Calculations on CeMg2Rh3 in P-3m1 with r²SCAN yield an electric field gradient Vzz at Mg of -0.10 ×10²¹ V/m², an asymmetry parameter of the electric field gradient at Mg of 0.00, an absolute value of eQV_zz/h at the magnesium nucleus of 0.464 MHz and a highest Mg NQR frequency of 0.139 MHz.